Formula & Symmetry & System & Method & Result \\
\hline
tetragonal KNb4O6 & P4/mmm & - & r2SCAN meta-GGA & calculated band gap 0.0 eV \\
rhombohedral Mg3IrO6 & R-3 & - & r2SCAN meta-GGA & volume 11 Å³/atom \\
orthorhombic ScCoGe & Pnma & - & r2SCAN meta-GGA & share of sunlight that a flat surface absorbs 49 %; transmittance of daylight through a film 10 nm thick 27 %; plasmonic quality −ε1/ε2 at 633 nm 0.00; reflectance at 633 nm 49 %; mean ε2 of the transitions between bands from 800 to 2500 nm 32.7; mean absorption of a small sphere in water from 700 to 1350 nm 5.3 μm² per μm³ \\
monoclinic CsCd2I5 & P21/m & - & r2SCAN+rVV10 & volume 43 Å³/atom \\
KIn5S8 & Cm & - & r2SCAN+rVV10, without spin-orbit coupling, at 300 K & density-of-states mass of the electrons 0.20 mₑ; density-of-states mass of the holes 3.17 mₑ \\
Y2RuO6 & P21/c & - & r2SCAN meta-GGA & formation energy -2.5 eV/atom \\
α-SrSiO3 & C2/c & (10-1) surface & r2SCAN meta-GGA & surface energy 0.7 J/m2 \\
tetragonal MnNi15Zn4 & P4/mmm & - & r2SCAN meta-GGA & formation energy -0.1 eV/atom \\
hexagonal Y3Cu2In3 & P-62m & - & r2SCAN meta-GGA & formation energy -0.5 eV/atom \\
tetragonal Fe4Al3 & I4/mmm & - & r2SCAN meta-GGA & largest atomic moment 2.69 μB; magnetisation 0.00 T; size of the spin polarisation at Fermi level 0.00 %; lead of parallel spins over the best other order -14 meV per magnetic atom \\
trigonal PbAs2O6 & P-31m & (0001)-oriented surface & r2SCAN meta-GGA & surface energy 0.5 J/m2 \\
BaGd2S4 & Pnma & - & r2SCAN meta-GGA & free path beyond which half of the heat is carried at 300 K by the Boltzmann equation in r2SCAN 36.0 nm; share of the heat-carrying phonons' scattering that is by four-phonon collisions at 300 K by the Boltzmann equation in r2SCAN 4.9 % \\
tetragonal CaNb2Ru3 & P4/mmm & - & r2SCAN meta-GGA & net magnetic moment 0.0 μB/atom \\
orthorhombic CuMnVO4 & Cmcm & - & r2SCAN+U, with HSE06's ε∞ & highest vibration at Γ, with the longitudinal shift 893 cm⁻¹ \\
cubic HoPt3 & Pm-3m & - & r2SCAN meta-GGA & density 18.39 g/cm³; energy above competing phases -107 meV/atom; states at Fermi level 0.72 per eV per atom \\
ErNi6Si4 & P-6m2 & - & r2SCAN meta-GGA & density 7.73 g/cm³; energy above competing phases -2 meV/atom; states at Fermi level 0.49 per eV per atom \\